Simulation summary

Within LAK, a neutral Zr vacancy in ZrTi2N3 (P-3m1) (24-atom cell, from the pure elements) (remark: doubtful: it includes the strain energy of another functional's geometry) is found to have a formation energy of 1.29 eV. Within DFT-LDA, a neutral missing Ge atom in ordered ZnSn0.5Ge0.5O3 (R3, rhombohedral) (40-atom cell, from the pure elements) is found to have a formation energy of 10.49 eV.